At the HSE06-D3(BJ)//r2SCAN+rVV10 with a CCSD(T) cluster correction level, the reaction N-H* + Si2H6 → N-SiH2(SiH3)* + H2 (first ligand exchange) on (0001) face of β-Si3N4 bearing 6.0 NH2 and 6.0 NH per 100 Å² (periodic cell with a 1.50 nm² cross section) (remark: not checked against measurements) shows an energy change on reactant adsorption (adsorbed minus separated) of -0.42 eV, a ΔE from infinitely separated reactants to infinitely separated products of -0.77 eV, a ΔE_rxn from separated reactants to products still adsorbed on the surface of -0.83 eV and an energy of desorption of the volatile reaction product of 0.06 eV.

At the HSE06 (partly with r2SCAN force constants) + T-matrix and Boltzmann transport level, Ni in an interstitial position in α-aluminum(III) oxide (space group R-3c, rhombohedral) (1e20 neutral defects per cm³ at 300 K, in the relaxation time approximation) (remark: the same calculation in r2SCAN missed its lab check) shows a phonon frequency at 50% cumulative lattice thermal conductivity of 5.2 THz and a phonon MFP Λ at κ_cum/κL = 50% of 28 nm.

At the PBEsol ΔSCF on r2SCAN+rVV10 geometries level, a C atom (in C2H5; bonded to 3 H and C) of reacted ZnEt2 (split into C2H5ClZn (with Cl from the slab, on Cl) and C2H5 (on Ge)) on Si0.5Ge0.5(100)-(2×1), with one Cl on each dimer atom (coverage 0.82 per nm²) (remark: not checked against measurements; one random arrangement of the alloy; other products may be lower) shows a carbon 1s binding-energy shift relative to gas-phase Zn(C2H5)2 C bonded to 3 H and C of -0.68 eV.

At the PBEsol ΔSCF on r2SCAN+rVV10 geometries level, a Cl atom (bonded to 2 Ga of the surface) of reacted MoO2Cl2 (split into ClMoO2 (on Ga and O) and Cl (on Ga)) on bare β-Ga2O3(010) (coverage 0.73 per nm²) (remark: not checked against measurements; the surface is metastable, as it has a lower form; other products may be lower) shows a Cl 2p3/2 binding energy shift relative to Cl bonded to Mo in gas-phase MoO2Cl2 of -1.28 eV.

At the HSE06 at r2SCAN's lattice level, a Sc dopant on a Ga site complexed with interstitial N in gallium mononitride (charge -1, C1 symmetry, local vibrational mode: the 3rd highest of 5) (remark: the structure may be metastable in r2SCAN; may lie within the host's longitudinal optical band) shows a mode frequency (harmonic) of 772 cm^-1.

According to HISS + transition-state theory with a kT/h prefactor, a threefold-coordinated C atom with one dangling bond and three Si neighbours, near the interface between SiO2 and the polar (0001) and (000-1) faces of 4H-SiC (model no. 4) (0.7 Å into the 4H-SiC from interface 2, the C face, (000-1), of 4H-SiC against SiO2, total charge 0, reaction: C• + H2 → C-H + H) (remark: one path at one site in one model; the same calculation in HSE06 missed its lab check) has a log10 kf (kf in s⁻¹, ZPE-corrected) at 125 °C of 7.9, a log10 kf (kf in s⁻¹, ZPE-corrected) at 400 °C of 10.2, a log10(k_rev/s⁻¹) with zero-point energy correction at 125 °C of 8.3 and a log10(k_rev/s⁻¹) with zero-point energy correction at 400 °C of 10.4.

At the HISS level, substitutional copper (Cu_Ga) near the interface in an amorphous Al2O3-on-InGa3Zn2O8 stack, both layers amorphous (distance to interface 1 = 0.4 Å, in a-InGa3Zn2O8, O coordination number 4) (remark: one site in one model; not converged with the cell's size) shows an effective correlation energy U for defect charge q = -1 of 1.72 eV.

At the HISS level, interstitial O near the interface of Al2O3 on Si(001) (0.6 Å into the Si from interface 2, the lower (001) face of Si against Al2O3, bonded to 2 Si at charge 0, bonded to 2 Al at charge -2, Fermi level at the VBM of Si, against O2 molecules) (remark: one site in one model; not converged with the cell's size; not checked against measurements) shows an E^f (q = 0) of -3.94 eV.

At the rev-vdW-DF2 level, SiH3SiH2 adsorbed on Ir(211) precovered with 3.7 Si per nm² (1.09 nm² cell) (remark: this method missed its lab check on clean surfaces; a pose with a barely broken bond is lower; an adsorbed state may be short-lived) shows a formation energy relative to SiH4(g) and H2(g) of -0.77 eV.

At the r2SCAN+rVV10//rev-vdW-DF2 level, the reaction Ru(acac)3* → Ru(CH3C(O)CHC(CH2)O)(acac)2* + H* on Al/Ru-terminated RuAl(110) (acac: acetylacetonate) (remark: the same calculation in rev-vdW-DF2 missed its lab check; the barrier may be far too high, as the path may not begin at the reactant's lowest pose; the slab's lower magnetic state isn't used) shows an activation barrier relative to the adsorbed reactant of 0.26 eV and a transition-state level on the energy profile, with the gas-phase reactant as zero of -4.14 eV.

At the PBEsol on r2SCAN geometries level, a Ta dopant on a Ti site in titanium diboride (space group P6/mmm, hexagonal) (remark: not checked against measurements; may not be converged with the cell's size) shows a heat of solution of tantalum (references: bulk Ta and bulk Ti) of 0.75 eV.

At the rev-vdW-DF2 level, an AlF adlayer on Al-terminated D0₂₃ ZrAl3(110) (simulation cell of 1.47 nm² in the surface plane) (remark: lies above a mixture of thinner and denser layers in rev-vdW-DF2) shows a Φ(θ = 2.0 nm⁻²) of 4.86 eV, a q_Bader per adsorbate (average, 2.0 nm⁻²) of -0.14 e, a Φ(θ = 4.1 nm⁻²) of 4.32 eV, a q_Bader per adsorbate (average, 4.1 nm⁻²) of -0.19 e, a Φ(θ = 6.1 nm⁻²) of 5.14 eV and a Φ(θ = 8.2 nm⁻²) of 4.84 eV.

According to DFT (r2SCAN), an O atom (bonded to 3 Ga; 3.71 Å from the defect) at interstitial H (charge +1; as a hydroxyl; nearest metals Ga at 2.4 Å, Zn at 2.5 Å, Ga at 2.5 Å, Ga at 2.6 Å and Zn at 3.3 Å) in amorphous oxide of Ga and Zn in the atomic ratio 2:1 (remark: not checked against measurements; a learned potential made the glass; without the cell's charged background, about 0.2 eV higher per unit of positive charge; with the core hole its sign may differ) has an initial-state oxygen 1s core-electron binding energy minus its mean value in the film without defects of 0.73 eV and an initial-state O 1s core-level binding energy shift relative to the same atom in the defect-free structure of 0.17 eV.

At the rev-vdW-DF2//r2SCAN+rVV10 level, the reaction Si2Cl6(g) → Si2Cl5* + Cl* (dissociative adsorption; Si2Cl5 goes to the Si rest atom and Cl to the Si adatom) at an adatom and the nearest rest atom (bare Si and bare Si) on clean Si(111)-(2×2) adatom reconstruction (1.54 nm² slab cell) (remark: r2SCAN+rVV10 missed its lab check on barriers) shows an activation barrier relative to the adsorbed state of 0.17 eV, an apparent activation energy (TS relative to the separated reactants) of -0.35 eV, an activation energy of the reverse reaction of 1.95 eV and an overall activation energy, largest rise from any state to a later one of 0.17 eV.

According to PBEsol on HSE06 geometries, an N vacancy with added F (charge 0; 2.2 Å into the GaN from the interface at the Ga face (0001) of GaN; nearest its centre are F at 0.0 Å, Ga at 1.9 Å and Ga at 1.9 Å) in a stack of pseudomorphic Al0.25Ga0.75N on GaN(0001) (remark: atoms' shifts narrowly missed their lab check; one small model of the interface; the alloy is an ordered stand-in) has an initial-state Ga 2p BE shift due to the defect for the atom with the lower of 2 distinct values 1.9 Å from its center of 0.41 eV, an initial-state Ga 2p core-level shift (CLS) in binding energy due to the defect for a single atom at 1.9 Å from its centre (higher in value of 2 inequivalent sites there) of 0.49 eV, an initial-state Ga 2p XPS shift produced by the defect at a single atomic site 2.3 Å from its center of 0.07 eV, an initial-state N 1s XPS shift produced by the defect at a single atomic site 2.5 Å from its center of -0.04 eV, an initial-state N 1s XPS shift produced by the defect at a single atomic site 2.6 Å from its center of -0.04 eV and an initial-state Ga 2p BE shift due to the defect for the atom with the lower of 2 distinct values 2.8 Å from its center of -0.14 eV.

At the PBEsol on HSE06 geometries level, a Ca dopant on a Zr site complexed with a Cl dopant on an O site in m-zirconium(IV) oxide (charge 0, spin 1/2, on the O site with 3 Zr at a mean 2.09 Å, about C1 symmetry, nucleus: Zr with 7 O at 2.05 to 2.25 Å, 4.5 Å from the atom with the most spin) (remark: this charge is never the stable one; the isotropic part lacks core polarization) shows an axial hyperfine parameter b of ⁹¹Zr (defined by A∥ = a + 2b) of -2.22 MHz.